Calculated properties

Ge9Si (R3m)
functional: HSE06
E_form: 0.01 eV per atom

Si2Ge3C (Imm2), at 10 GPa
functional: GFN1-xTB (tight binding)
min. optical phonon freq. at Γ (imag. as negative): 33.44 cm⁻¹

Hg2Cd4SeTe5 (P3m1)
functional: HSE06
calculated bandgap: 0.72 eV

Sc2N (P-3m1)
functional: PBEsol
E_form: -1.36 eV per atom

HfTi2Ag3 (P4/mmm)
functional: optB88-vdW
remark: doubtful: it includes the strain energy of another functional's geometry
E_form: 0.08 eV per atom

CsSnH (Ama2)
functional: DD-r2SCANH
calculated minimum vertical band gap: 1.480 eV

ScAlSb2S6 (R3m)
functional: r2SCAN+D3(BJ)
electron effective mass: 0.59 m_e

BaMgAu2Sn (F222)
functional: PET-MAD-S 1.6 (machine-learned potential)
V/N: 25.5 Å3/atom

ordered PbS0.5Te0.5 (R-3m)
functional: LDA
V/N: 28.1 Å3/atom

InGa6P7 (R3m), biaxial ε∥ = +1%, (0001) plane
functional: r2SCAN+rVV10
V/N: 21.1 Å3/atom

Ir4SbAs3Te4 (Cm)
functional: MACE-MPA-0 (machine-learned potential)
E_form: -0.42 eV per atom

AlB4N5 (I-4m2)
functional: PBEsol
calculated minimum vertical band gap: 3.542 eV

In5Ni (P4/mmm), at the lattice parameters of Mg5Ni
functional: TPSS
calculated bandgap: 0.00 eV

MgCd2ZnSO3 (Pm)
functional: PBEsol
K0: 98 GPa

RbK2H2F (I4/mmm), +1.5% biaxial strain in the (001) plane
functional: r²SCAN
min. optical phonon freq. at Γ (imag. as negative): 59.32 cm⁻¹
relative permittivity εr (electronic contribution, averaged over directions): 2.376
static refractive index n(0) averaged over directions: 1.542
birefringence (ne − no): 0.001

LiCa2AgBr6 (R3), uniaxial strain ε = +4.5% along [1-100]
functional: r²SCAN
min. optical phonon freq. at Γ (imag. as negative): 39.89 cm⁻¹

TiPtSi (P6_3mc)
functional: rev-vdW-DF2
density of states N(E) averaged over approximately EF ± 0.2 eV: 0.336 states/eV per atom
energy difference ΔE with respect to the F-43m phase: 26.62 meV/atom

CoGa2Se4 (I-42m), (001) plane strained biaxially by +1.5%, remaining dimensions unchanged
functional: HISS
calculated bandgap: 2.68 eV

gamma-H4NBr (P4/nmm), +1.5% uniaxial strain along [100], other dimensions held
functional: HSE06+D3
mean NN distance: 1.254 angstrom
shortest H nearest-neighbour distance: 1.032 angstrom
d_max from H to its first coordination shell: 1.032 angstrom

InGa3As3Sb (Pm)
functional: PET-OMat-S (machine-learned potential)
remark: without LO-TO splitting
highest-frequency Γ mode without LO–TO splitting: 234 cm⁻¹

La2PtZnN (P4/mmm)
functional: PET-OMat-S (machine-learned potential)
remark: without LO-TO splitting
highest-frequency Γ mode without LO–TO splitting: 567 cm⁻¹

MgB2GeO6 (R-3)
functional: MACE-MPA-0 (machine-learned potential)
min. optical phonon freq. at Γ (imag. as negative): 247.3 cm⁻¹

Hf2ZrGa3 (Cmmm), biaxial ε∥ = +0.75%, (001) plane
functional: MACE-MPA-0 (machine-learned potential)
V/N: 18.7 Å3/atom

Ca2CdSe2F2 (P-4m2)
functional: r²SCAN
remark: doubtful: two programs disagree under PBEsol
birefringence (ne − no): -0.173